Calculated properties

compound & space group & system & theory & remark & result \\
\hline
alpha-aluminum oxide & - & As substitutional on Al, M$_{tot}$ = 1 μ_B at q = -1, M$_{tot}$ = 0 μ_B at q = -2 & hybrid DFT (HSE06) & - & (-/2-) thermodynamic transition level above the valence band edge 6.37 eV; (-/2-) thermodynamic transition level below the conduction band edge 1.74 eV \\
cubic yttria & Ia$\bar{3}$ & complex of a Ge substitutional on Y and H in an interstitial position, lowest-energy configuration for each charge state & DFT (r2SCAN) & its two charges lie on unlike sites or axes; not checked against measurements & (2+/0) thermodynamic transition level above the valence band edge 2.49 eV; d(E$_T$ − E$_V$)/dp, +2/0 level 43 meV/GPa; pressure coefficient of the (+2/0) transition level relative to the conduction band, as depth below the CBM -16 meV/GPa \\
tetragonal InAlP$_2$ & P$\bar{4}$m2 & Sb substitutional on Al & G0W0 from r2SCAN + r2SCAN relaxation energies & not converged with the cell's size; not checked against measurements & (2+/+) thermodynamic transition level above the valence band edge 0.97 eV; (+/0) thermodynamic transition level above the valence band edge 1.34 eV; (0/-) thermodynamic transition level above the valence band edge 2.25 eV \\
triclinic Ge$_4$Se$_3$S & P$\bar{1}$ & Pd in an interstitial position, ordered alloy & DD-RSH-CAM & a lower state may be missing; less sure for a partly filled d or f shell; a charge may not be stable; this method missed its lab check & (2+/+) thermodynamic transition level above the valence band edge 0.17 eV; (2+/+) thermodynamic transition level below the conduction band edge 1.25 eV; (+/0) thermodynamic transition level above the valence band edge 0.41 eV; (+/0) thermodynamic transition level below the conduction band edge 1.01 eV \\